Ta-Cr compound Ta<sub>3</sub>Cr (P4/mmm)
functional: HSE06 hybrid DFT
theoretical energy band gap: 0.00 eV

indium gallium oxide (InGaO<sub>2</sub>) (R-3m)
functional: HSE06 hybrid DFT
volume: 12.6 Å³/atom

gallium aluminum indium phosphide (Ga<sub>2</sub>Al<sub>2</sub>In<sub>3</sub>P<sub>7</sub>) (Imm2)
functional: DFT-LDA
remark: doubtful: it includes the strain energy of another functional's geometry
ΔH<sub>f</sub>: -0.39 eV per atom

Ba-Tl compound BaTl<sub>2</sub> (Imma)
functional: HSE06 hybrid DFT
remark: without LO-TO splitting
ω<sub>max</sub>(Γ): 101 cm-1